r2SCAN gives the (Pt_Si + H_i) complex in diamond cubic silicon [Fd-3m] (charge -1, C1 but nearly Cs symmetry) (remark: the ground state's spin is unsure) a H–Pt bond length at the defect (64-site supercell, single k-point) of 1.612 Å and a net integrated spin magnetization of 0 μB.